## titanium disilicide in #70, tin impurity atoms dissolved, rich limits set by the pure elements or spontaneous vacancies, ignoring other compounds
r²SCAN results
remark: this method missed its lab check
equilibrium activation energy of diffusion by Si vacancies, from its most stable site (Ti-rich): 2.11 eV
equilibrium activation energy of diffusion by Si vacancies, from its most stable site (Si-rich): 2.91 eV